Simulation summary

DFT-PBEsol gives Sc3Te in Cmcm a ΔH_f of -0.66 eV/atom.

DFT (r2SCAN) gives Sn23Rh36Zr in R3 a ΔH_f of -0.36 eV/atom.

DFT (r2SCAN) gives Ga2Mo2C in P-3m1 a ΔH_f of 0.01 eV/atom.

DFT (r2SCAN) gives Cu9Mg2Y in P6_3/mmc a ΔH_f of -0.17 eV/atom.

DFT (r2SCAN) gives Cd4MgO5 in I-4 a ΔH_f of -1.50 eV/atom.

DFT (r2SCAN) gives Hf32F in Pm-3m (no spin) a ΔH_f of -0.04 eV/atom.

DFT (r2SCAN) gives Sc6GeS3 in P21/m a ΔH_f of -1.46 eV/atom.

DFT (r2SCAN) predicts that Mg3(PO4)2 in P-1 has a ΔH_f of -2.84 eV/atom. Experiment gives Mg3(PO4)2 (P21/c) a formation enthalpy of -3.0142 eV/atom (298 K).

r2SCAN+rVV10 predicts that CuLa2Te4 in P2_1 has a ΔH_f of -1.37 eV/atom.

DFT (r2SCAN) predicts that Ga3AgMg6 in P2_1/m has a ΔH_f of -0.12 eV/atom.

r2SCAN+rVV10 gives SnLi2I6 in P-31c a ΔH_f of -0.78 eV/atom.

r2SCAN+rVV10 gives Ba5In2O2 in C2/m a ΔH_f of -1.50 eV/atom.

r2SCAN+rVV10 predicts that HgAg2SiTeS3 in Cm has a ΔH_f of -0.32 eV/atom.

r2SCAN+rVV10 gives BaLi2S2 in I4/mmm a ΔH_f of -1.87 eV/atom.

DFT (r2SCAN) predicts that Zr12Ca7BaO32 in Cm has a ΔH_f of -3.56 eV/atom.

DFT (r2SCAN) predicts that ULu2O6 in P2/c has a ΔH_f of -3.69 eV/atom.

DFT-PBEsol gives SnTi2 in P6_3/mmc a ΔH_f of -0.39 eV/atom.

r2SCAN+rVV10 gives P4N3Cl11 in R3 a ΔH_f of -0.77 eV/atom.

r2SCAN+rVV10 gives Cr2BiGdO8 in I-4m2 a ΔH_f of -2.27 eV/atom.

DFT (r2SCAN) gives BiSc2Te in Pbcm a ΔH_f of -1.11 eV/atom.

DFT (r2SCAN) predicts that InPt3Mg2 in Cmmm has a ΔH_f of -0.81 eV/atom.

DFT (r2SCAN) gives Cu2B2Se3S in C2 a ΔH_f of -0.24 eV/atom.

DFT (r2SCAN) predicts that La2Ba2Se5 in Cmcm has a ΔH_f of -2.34 eV/atom.

DFT (r2SCAN) predicts that Nb4SrBaN8 in P-31m has a ΔH_f of -1.23 eV/atom.